## BePdF6 [R-3, #148], Cu-on-Pd substitution, 1 in 4
PBE+U results
theoretical widest gap near the Fermi level: 0.995 eV
theoretical gap between filled and empty levels: 0.000 eV